Crystal & Space group & System & Theory & Remark & Result \\
\hline
monoclinic HfO$_{2}$ & - & pair made of a tungsten-on-hafnium substitution and a hafnium monovacancy, total magnetization (μB): 0 for q = 0, 1 for q = -1 & HISS & one charge is never the lowest (negative U); the carrier changes its orbital on the way; one vibration describes it poorly; the host also self-traps holes; such barriers missed their lab check, and real ones can be far lower & classical capture barrier from the configuration-coordinate curves (hole capture at charge -1) 0.66 eV \\
CH3 adsorbed on Ru(0001) precovered with 1.3 hfac per nm² & - & 1.59 nm² cell, hfac: hexafluoroacetylacetonate & RPBE//rev-vdW-DF2 & the same calculation in rev-vdW-DF2 missed its lab check on clean surfaces & adsorption energy (negative if bound) -1.82 eV \\
amorphous silicon oxycarbide with 9% C and no H (modelled as Si42C10O64) & - & reaction Si-O + HBr → Si-Br + H-O of one molecule with one Si-O bond, at one 1.63 Å bond picked as typical, with the attacked Si bonded to 4 O, and the leaving O to 2 Si at an angle of 134° to the bond & r²SCAN+rVV10 & the glass is a bond-switching model & calculated gap of the cell at Γ (before the molecule comes) 5.45 eV; calculated gap of the cell at Γ (with the molecule beside it, before it reacts) 5.21 eV \\
clean (111) surface of germanium in its 2×2 adatom reconstruction & - & reaction Ga(C2H5)3(g) → Ga(C2H5)2* + C2H5* (dissociative adsorption; Ga(C2H5)2 goes to the Ge rest atom and C2H5 to the Ge adatom) at an adatom and the nearest rest atom (bare Ge and bare Ge), 1.66 nm² surface cell & r²SCAN+rVV10 & - & Ga-Ge distance at the transition state (a bond that the reaction forms) 2.57 Å; C-Ge distance at the transition state (a bond that the reaction forms) 2.49 Å; Ga-C distance at the transition state (a bond that the reaction breaks) 2.19 Å; lower bound on the transition state's imaginary frequency 307 cm-1 \\
6-cation-layer free-standing (10$\bar{1}$0) slab of hexagonal wurtzite ZnO (P63mc) & - & 2 × 1 lateral supercell, no passivation, Ga_Zn ×1 and N_O ×1 per 34 Å² cell, dopants in the mid-slab layers & one-shot HSE06 on r²SCAN+rVV10 orbitals and geometries & not checked against measurements & solution energy (taking up β-Ga2O3 and NH3 and giving off wurtzite ZnO and H2O) 1.330 eV per Ga \\
wurtzite-type Al$_{0.67}$Sc$_{0.33}$N(0001) capacitor with Ti-terminated TiN(111) electrodes at zero bias & - & 8 cation planes thick, ordered alloy with zigzag chains of the rarer cation, rock-salt TiN strained to fit the film, abrupt single-domain model, with 1/3 N removed and 1/3 O added for each outermost cation at its top interface, polarized toward the top interface & LDA on r²SCAN+rVV10 geometries & the same calculation in HSE06 missed its lab check; the electrode is strained by up to 5.6% & electron barrier (interface that the polarization points away from) 0.46 eV; electron barrier (interface that the polarization points toward) 0.61 eV; hole barrier (interface that the polarization points away from) 2.31 eV; hole barrier (interface that the polarization points toward) 2.16 eV \\
reactant complex of the gas-phase ligand exchange Ni(Me-amd)2 + BH3 → NiH(Me-amd) + BH2N(C(CH3)(NCH3))(CH3) & - & singlet; Me-amd: N,N'-dimethylacetamidinate & ωB97X-D3(BJ) & spin-contaminated & Ni-N distance (bond that the reaction breaks) 1.92 Å; Ni-N Mayer bond order (bond that the reaction breaks) 1.06; B-H distance (bond that the reaction breaks) 1.22 Å; B-H Mayer bond order (bond that the reaction breaks) 0.94; Ni-H distance (bond that the reaction forms) 2.85 Å; Ni-H Mayer bond order (bond that the reaction forms) 0.00 \\
breaking of the aluminum-nitrogen (Al-N) bond of the AlN model cluster Al(OH)$_{2}$(H$_{2}$O)-NHAl(OH)$_{2}$(H$_{2}$O) by ethanedioic acid in water & - & plus 3 explicit H2O, etchant conc. 1 M, route beginning with attachment of the incoming group to the metal & ωB97M-V/SMD//B3LYP-D4 & this method missed its lab check; the metal has fewer neighbors than in many solids, so may react far more easily than its film; the metal may hold too few waters; ωB97M-V's barriers on metals are below measured ones; forms with a further bridge, which can be much lower, were left out & gas-phase electronic part of the Gibbs energy barrier at 25 °C 87.5 kJ/mol; continuum solvation part of the Gibbs energy barrier at 25 °C -1.2 kJ/mol; zero-point part of the Gibbs energy barrier at 25 °C -12.6 kJ/mol; thermal enthalpy part of the Gibbs energy barrier at 25 °C 0.5 kJ/mol; entropic (-TΔS) part of the Gibbs energy barrier at 25 °C -1.9 kJ/mol \\
glassy Ga$_{2}$O$_{3}$ & - & reaction Ga-O + H2 → Ga-H + H-O of one molecule with one Ga-O bond, product structure, from one representative bond of length 1.92 Å between the attacked Ga (bound to 5 O) and the departing O (bound to 3 Ga, at 113° and 115° to the bond) & r²SCAN+rVV10 & a learned potential made the glass; other bonds change too; reducing the cations instead may be far more favourable & distance from the attacked Ga to the leaving O 3.69 Å; distance from the attacked Ga to the molecule's attacking H 1.58 Å; distance from the molecule's attacking H to the transferred H 2.94 Å; distance from the leaving O to the transferred H 0.99 Å \\
gaseous IrO(OH)2 & - & name: dihydroxooxoiridium & binary-encounter-Bethe (BEB) theory on G0W0 levels//ωB97X-D3(BJ) & not checked against measurements & total electron-impact ionization cross section at 10 eV 0.0401 Å²; total electron-impact ionization cross section at 12 eV 0.486 Å²; total electron-impact ionization cross section at 15 eV 1.54 Å²; total electron-impact ionization cross section at 20 eV 3.85 Å²; total electron-impact ionization cross section at 30 eV 7.24 Å²; total electron-impact ionization cross section at 50 eV 10.3 Å² \\
monoclinic P21/c Hf$_{0.5}$Zr$_{0.5}$O$_{2}$ co-doped with La (3.12%) and P (3.12%) on the cation sublattice & - & fully relaxed, single Hf$_{15}$Zr$_{15}$LaPO$_{64}$ SQS & DFT (PBEsol) & not checked against measurements & shortest edge of the pseudocubic cell 5.150 Å; middle edge of the pseudocubic cell 5.180 Å; longest edge of the pseudocubic cell 5.319 Å \\
BiSbTe$_{3}$ & No. 10 & cobalt-on-antimony substitution, atomically ordered alloy & DD-RSH-CAM & a further charge may be stable; this method missed its lab check & highest stable charge 0.00 e; lowest stable charge -1 e \\
interstitial carbon near the 4H-SiC(1$\bar{1}$00)/SiO$_{2}$ interface & - & 1.0 Å into the amorphous SiO2 from interface 2, bonded to 1 C + 1 O at charge +2, bonded to 1 C + 1 O + 1 Si at charge -2 & hybrid DFT (HSE06) & one site in one model & net spin moment (charge state -2) 0.00 μB; length of the C atom's shortest bond, to O (charge state -2) 1.393 Å; intrinsic atomic orbital (IAO) charge of the C atom (charge state -2) -0.41 e \\
non-crystalline Ga-Zn oxide of metal composition Ga:Zn = 1:5 & - & O atom (bonded to 2 Ga and 2 Zn at 1.88 to 2.29 Å), quenched sample no. 6, free of defects & HSE06 on r²SCAN geometries & such values missed their lab check; a learned potential made the glass & quadrupole coupling C_Q of ¹⁷O 3.18 MHz \\
water-only wet etch step on an oxidized Zr nitride surface (cluster Zr(OH)$_{3}$-NHZr(OH)$_{3}$, Zr-N bond hydrolyzed) & - & hydrolytic cleavage in neat water with 3 additional explicit waters & LC-ωPBE-D3(BJ)/SMD//B3LYP-D4 & this method missed its lab check; the change with temperature is unreliable; rough, as its top isn't a saddle; the metal has fewer neighbors than in many solids, so may react far more easily than its film; the metal may hold too few waters; ωB97M-V's barriers on metals are below measured ones; forms with a further bridge, which can be much lower, were left out & log10 of the Eyring rate per bond in s⁻¹ (80 °C, in pure water) 4.4; log10 of the Eyring rate per bond in s⁻¹ (160 °C, in pure water) 5.8 \\
vapor-phase conversion of ZrHCl$_{3}$ and BH$_{3}$ into ZrH$_{2}$Cl$_{2}$ and BH$_{2}$Cl by exchange of ligands & - & - & collision-limit rate theory on ωB97M-V//ωB97X-D3(BJ) & not checked against measurements; no saddle was found, and the real rate may be far lower; the pair may be trapped as a complex & log10 of an upper bound on the rate constant in cm³ molecule⁻¹ s⁻¹ (100 °C, high-pressure limit) -23.8; log10 of an upper bound on the rate constant in cm³ molecule⁻¹ s⁻¹ (200 °C, high-pressure limit) -20.4; log10 of an upper bound on the rate constant in cm³ molecule⁻¹ s⁻¹ (300 °C, high-pressure limit) -18.3; log10 of an upper bound on the rate constant in cm³ molecule⁻¹ s⁻¹ (400 °C, high-pressure limit) -16.7 \\
α-Al2O3 & R-3c & F on O's site next to Zr on Al's site, charge -1, spin 1/2, about C1 symmetry, nucleus: Al with 5 O at 1.81 to 2.06 Å, 2.67 Å from the atom with the most spin & PBEsol on HSE06 geometries & the isotropic part lacks core polarization & isotropic ²⁷Al hyperfine coupling a 142 MHz; axial ²⁷Al hyperfine coupling b (A∥ = a + 2b) 9.61 MHz \\
single O atom inserted into amorphous Ti$_{35}$Si$_{22}$N$_{43}$ & - & in one cell, at the most stable site, with nearby atoms Si 1.67, Si 1.70, Ti 2.27 Å away & DFT (r2SCAN) & a most stable site has a host atom moved to another place, and a lower one may have been missed; a learned potential made the glass & Bader charge of O -1.65 e; rough partial volume of O 5.8 Å³; largest displacement of a host atom (one of N) 3.10 Å \\
nitrogen vacancy (V_N) in the vicinity of the SiO$_{2}$/GaN(1$\bar{1}$00) interface & - & 6.2 Å into the GaN from interface 1, total charge +2, reaction: H in the N vacancy → the vacancy + H on a nearby anion & hybrid DFT (HSE06) & one path at one site in one model; not checked against measurements & reaction energy (final less initial state) 1.17 eV \\
Pt on Ru's site in amorphous Ru50Zr50 & - & mean over sites & DFT (r2SCAN) & not checked against measurements; a learned potential made the glass; sites were chosen for an easy hop of the host's atom & binding energy to a neighbouring Ru vacancy (positive if they attract) 0.05 eV; barrier to hop into a neighbouring Ru vacancy 1.00 eV \\
hydroxylated hexagonal La$_{2}$O$_{3}$(0001) (10.0 OH/nm²) & - & surface O atom (bonded to 2 La, and to C of the adsorbate; accepting an H bond from O; level with the adsorbate-free surface's top heavy atom) beside intact adsorbed hexafluoroacetylacetone (enol), adsorption density 0.83 nm⁻² & HSE06 ΔSCF on r²SCAN+rVV10 geometries & its lab check passed, but had no case like this; one of several forms of this termination; the surface is metastable, as it has a lower form; a bond of the surface opens; a little less sure, as it converged slowly & core-level O 1s binding energy (from the vacuum level of the adsorbate-free surface, calibrated to one measured line) 534.51 eV \\
CdI2-type HfS$_{2}$ & - & gadolinium-on-hafnium substitution & DD-RSH-CAM + a hydrogenic model with r²SCAN's band mass & this method missed its lab check; 4f levels left out & transition level above valence band (0/-1) 0.03 eV; transition level below conduction band (0/-1) 2.04 eV \\
the aqueous half-reaction [TeOF5(OH)]²⁻ + 2 H⁺ + 2 e⁻ ⇌ [TeF5(OH)]²⁻ + H2O & - & - & LC-ωPBE-D3(BJ)/SMD//B3LYP-D4 with no outer waters & the same calculation in ωB97M-V/SMD missed its lab check; the method's mean absolute error on like measurements is 0.44 V & standard reduction potential vs SHE 1.23 V \\
polar orthorhombic (Pca21) Hf$_{0.25}$Zr$_{0.75}$O$_{2}$ with Al on 6.25% of the cation sites and compensating vacancies on 1.56% of the O sites & - & stress-free, one Zr$_{23}$Hf$_{7}$Al$_{2}$O$_{63}$ SQS, homogeneous ferroelectric reversal along the tetragonal-mediated path & HSE06 on r²SCAN+rVV10 geometries & - & calculated band gap (at the transition state) 5.15 eV \\